DFT results

With PBE, we obtain for intermetallic WCo<sub>3</sub> (P6<sub>3</sub>/mmc, no. 194) (lattice fixed to that of WRu<sub>3</sub>) a magnetic moment of 0.35 μB/atom.